Computed values

Formula & Space group & System & Method & Remark & Result & experiment \\
\hline
WTaSiN & No. 25 & - & LDA & - & formation energy -0.43 eV per atom & - \\
GeSi$_{5}$N$_{8}$ & No. 166 & +2.4% (0001) biaxial strain & GLLB-SC & - & calculated smallest direct gap 3.781 eV & - \\
molybdenum sulfide selenide & No. 187 & +1.5% (0001) biaxial strain & RPBE & - & hole mass (harmonic mean over directions) 0.766 m_e & - \\
Sn$_{8}$SSe$_{4}$Te$_{3}$ & No. 6 & in the unit cell of Ge$_{8}$SSe$_{4}$Te$_{3}$ & r²SCAN+rVV10 & - & density of states within about 0.4 eV of the Fermi level 0.105 states/eV per atom & - \\
BiSbSeTe2 & - & sheet, +4.5% uniaxial strain in its plane, at right angles to a shortest lattice vector & r²SCAN & - & hole mass (harmonic mean over directions) 0.433 m_e; energy relative to the unstrained cell 12.39 meV/atom; uniaxial stress, positive in tension 2.793 N/m & - \\
HfTiS$_{4}$ & No. 164 & +1% (0001) biaxial strain & r²SCAN+D3(BJ) & without LO-TO splitting & highest zone-center phonon frequency 358 cm⁻¹ & - \\
Sc$_{2}$InGaN$_{4}$ & No. 139 & -1.5% (001) biaxial strain & GGA-PBE & - & energy relative to the unstrained cell 5.654 meV/atom; mean in-plane stress, positive in tension -5.236 GPa & - \\
GeSi$_{9}$C$_{2}$ & No. 8 & +3% (010) biaxial strain & PET-OMAD-S (machine-learned potential) & - & volume 17.1 Å³ per atom & - \\
GeWO5 & Pm & - & mBJ & - & calculated smallest direct gap 1.922 eV & - \\
InAlPSb & No. 25 & -0.75% (010) biaxial strain & r²SCAN & - & longest distance from In to its first shell of neighbours 2.759 Å; strain normal to the (010) plane 0.497 % & - \\
Mn$_{2}$PCl & No. 156 & spin-restricted & GGA-PBEsol & - & lattice constant a 2.827 Å; lattice constant c 7.373 Å; density 5.736 g/cm³; mean distance to the nearest neighbour 2.194 Å & - \\
Ga$_{2}$Al$_{2}$NP$_{3}$ & No. 6 & - & PET-MAD-S 1.6 (machine-learned potential) & - & shear modulus (Hill average) 62.10 GPa; Young's modulus (Hill average) 154.2 GPa; highest zone-centre vibration of the computed cell 593.2 cm⁻¹; energy relative to the C2 order 0.336 meV/atom; Poisson's ratio (Hill average) 0.242; Vickers hardness (empirical estimate) 9.377 GPa & - \\
Si5C4Ge & Cm & +6.75% shear strain between [100] and [010] & PET-OMat-S (machine-learned potential) & - & energy relative to the unstrained cell 16.45 meV/atom; shear stress 6.100 GPa & - \\
V2O5 & Pmmn & on the lattice of Ta2O5 & HSE06+D3(BJ) & - & calculated band gap 2.26 eV & unstrained V2O5 (orthorhombic, Pmmn): optical gap 2.2 eV (single crystal, optical absorption edge) \\
PtS & P42/mmc & +0.75% biaxial strain in the (001) plane & PET-MAD-S 1.6 (machine-learned potential) & without LO-TO splitting & highest zone-center phonon frequency 475 cm⁻¹ & - \\
SnGe$_{2}$Sb$_{2}$Se$_{6}$ & No. 160 & - & MS2 & doubtful: the average over energy may be far from the value at the Fermi level itself, and can even change the other way & density of states within about 0.4 eV of the Fermi level 0.174 states/eV per atom & - \\